{"formula": "K₂Pb₂S₃", "sg": "C2/c", "xc": "HSE06", "computed least direct gap [eV]": 2.47}
{"formula": "BeHB₂O₄(OH)", "sg": "P1", "xc": "r2SCAN0", "computed least direct gap [eV]": 8.46, "density [g/cm³]": 2.10, "energy above competing phases [meV/atom]": 97}
{"formula": "SrMgZnN₂", "sg": "P-3m1", "xc": "HSEsol", "computed least direct gap [eV]": 2.17, "density [g/cm³]": 5.07, "energy above competing phases [meV/atom]": 2}
{"formula": "CsVMoO₆", "sg": "Imma", "xc": "HSE06", "computed least direct gap [eV]": 3.00}
{"formula": "NaSrSb", "sg": "F-43m", "xc": "HSE06", "computed least direct gap [eV]": 2.24}
{"formula": "BaB4O7", "sg": "C2", "xc": "HSE06", "computed least direct gap [eV]": 8.70}
{"formula": "CaTe₂", "sg": "Pa-3", "xc": "HSE06", "computed least direct gap [eV]": 2.64}
{"formula": "LuYO₃", "sg": "R-3", "xc": "r2SCAN+U", "computed least direct gap [eV]": 4.86}
{"formula": "chalcopyrite AgInSe2", "sg": "I-42d", "xc": "HSE06", "computed least direct gap [eV]": 0.92, "experimental value": "band gap 1.24 eV (chalcopyrite, direct)"}
{"formula": "Cs3PdBi", "sg": "Cmcm", "xc": "HSE06", "computed least direct gap [eV]": 0.20}
{"formula": "KMn₃O₆", "sg": "Cmcm", "xc": "r2SCAN+U", "computed least direct gap [eV]": 1.40}
{"formula": "La₂Cu₂SeS₃", "sg": "P2₁", "case": "NSP calculation", "xc": "PBE", "computed least direct gap [eV]": 1.01}